With PBEsol, we obtain for Sc2AlN3 (Pmmm) (remark: without LO-TO splitting) a top zone-centre optical mode of 730 cm-1.
With PBEsol, we obtain for TaIr5Al4 (P4/mmm) a bulk modulus B of 260 GPa.
With PBEsol, we obtain for In5GaN6 (P3m1) (remark: without LO-TO splitting) a top zone-centre optical mode of 645 cm-1.
Calculations on Fe7Pt (Im-3m) with EAM (force field) yield a lowest zone-center optical phonon frequency (negative if imaginary) of 102.6 cm-1.
Calculations on BaIrRhO6 (P312) with r2SCAN yield a mean atomic volume of 15 Å3/atom.
With r2SCAN, we obtain for AuAgSn4 (P2/m) an electronic density of states near the Fermi level (within about 0.2 eV) of 0.402 states/eV per atom.
With PBEsol, we obtain for LaRhSiN (P4/nmm) an electronic density of states near the Fermi level (within about 0.2 eV) of 0.377 states/eV per atom, a Hill-averaged shear modulus GH of 76.94 GPa, a Young's modulus (Voigt–Reuss–Hill average) of 199.1 GPa, a C11 of 224.9 GPa, a C12 of 117.6 GPa and a C13 of 115.0 GPa.
With PBEsol, we obtain for WPd3 (P63/mmc) (on the lattice of WRh3) a lowest zone-center optical phonon frequency (negative if imaginary) of 101.8 cm-1.
With GW (G₀W₀@HSE06), we obtain for K2ScO6Cl (Fm-3m) a calculated Eg^dir of 3.559 eV.
With CHGNet 0.3.0+D3(BJ) (machine-learned potential), we obtain for SrBi2O4 (R-3m) (+4.5% uniaxial strain parallel to [11-20]) a mean atomic volume of 18 Å3/atom.
Calculations on Nb3Mo2Ru (P4/mmm) with r2SCAN yield a ρ0 × λ (∥ c) of 10.97 10⁻¹⁶ Ω m².
With GFN1-xTB (tight binding), we obtain for Ga6ScAlO12 (R-3) a Hill-averaged shear modulus GH of 28.50 GPa, a Young's modulus (Voigt–Reuss–Hill average) of 79.68 GPa, a C11 of 161.5 GPa, a C12 of 105.6 GPa, a C13 of 110.4 GPa and a C33 of 207.4 GPa.
With PBEsol+SOC, we obtain for Sc2PtAg (P4/mmm) (remark: doubtful) an electronic density of states near the Fermi level (within about 0.2 eV) of 0.704 states/eV per atom.
Calculations on Ga2AlBP4 (P3m1) with HSE06 (remark: doubtful: it includes the strain energy of another functional's geometry) yield a heat of formation of -0.3 eV per atom.
Calculations on ScGaAl2N4 (Cmmm) with PBEsol (remark: without LO-TO splitting) yield a top zone-centre optical mode of 734 cm-1.
With PBEsol, we obtain for MgCdPb2P4 (I-4) a lowest zone-center optical phonon frequency (negative if imaginary) of 51.57 cm-1.
With SCAN+rVV10, we obtain for CaAgGaAl2 (I4mm) an electronic density of states near the Fermi level (within about 0.2 eV) of 0.317 states/eV per atom.
With PBEsol on HSE06 bands+SOC, we obtain for BaSr3Te4 (Pm-3m) a one-third of the trace of the electron mobility tensor at 300 K of 56.14 cm²/(V s) and a direction-averaged hole drift mobility at 300 K of 40.58 cm²/(V s).
Calculations on TaNbCrRu (P4mm) with MACE-MPA-0 (machine-learned potential) yield a bulk modulus B of 250 GPa.
Calculations on HgBeZnTe3 (P3m1) with HSE06 yield a mean atomic volume of 29 Å3/atom.
Calculations on Sc2HfInC (P4/mmm) with LDA+SOC yield an electronic density of states near the Fermi level (within about 0.2 eV) of 0.425 states/eV per atom.
Calculations on NaAlSeS (C2) with HSE06 yield a highest Γ-point phonon frequency of the simulation cell of 494.0 cm-1 and a mixing enthalpy with respect to C2/c NaAlSe2 and C2/c NaAlS2 of 5.422 meV atom⁻¹.
Calculations on Al2Ga2As3Sb (Amm2) with PBEsol yield a heat of formation of -0.3 eV per atom.
Calculations on BaCuAs2 (R-3m) with r2SCAN yield a ρ0 × λ (∥ c) of 23.40 10⁻¹⁶ Ω m².